With DFT-PBE, we obtain for PbMgS2 (R3m) a formation energy of -0.9 eV per atom. With PBE+D4, we obtain for In3P2Sb (I-4m2) a formation energy of -0.1 eV per atom. Calculations on NiCoRuAl3 (P4mm) with PET-OMat-S (machine-learned potential) yield a formation energy of -0.6 eV per atom. With DFT-PBE, we obtain for AgCuIn2Se4 (Ama2) a formation energy of -0.4 eV per atom. With DFT (r2SCAN), we obtain for Sn7ZnSe8 (Cm) (remark: doubtful: it includes the strain energy of another functional's geometry) a formation energy of -0.4 eV per atom. With DFT (r2SCAN), we obtain for InGa4AlSb6 (Cm) a formation energy of -0.2 eV per atom. Calculations on Sc2PbSnO6 (R-3) with DFT-PBE yield a formation energy of -2.4 eV per atom. With WC, we obtain for NaScSe2 (I41/amd) (remark: doubtful: it includes the strain energy of another functional's geometry) a formation energy of -1.6 eV per atom. Calculations on WMo2ReSe8 (Pmm2) with optB88-vdW yield a formation energy of -0.5 eV per atom. With SevenNet-l3i5 (machine-learned potential), we obtain for Dion–Jacobson RbLaTa2O7 a formation energy of -2.9 eV per atom. Calculations on NbCoP (Pnma) with DFT-PBE yield a formation energy of -0.9 eV per atom. Calculations on PbGeCSi (P3m1) with rev-vdW-DF2 yield a formation energy of 0.8 eV per atom.